[CHGNet 0.3.0 (machine-learned potential)] Hf2TiN3 in P-3m1, -4.5% biaxial strain in the (0001) plane: strain energy per atom = 29.80 meV/atom, average in-plane stress (tensile positive) = -10.29 GPa
[LDA] FeRuBi2O6 in R3, No. 146, +3% uniaxial strain along [0001]: total magnetic moment per atom = 0.4 μB per atom
[PET-OMAD-S (machine-learned potential)] PbCu2SrSe4 in Ama2, No. 40: GH = 17.65 GPa, isotropic Young's modulus in the Voigt–Reuss–Hill (VRH) scheme = 45.96 GPa
[PBE] GeTiO4 in P21, No. 4: ⟨dNN⟩ (Ti site, 4-fold coordination) = 1.813 Å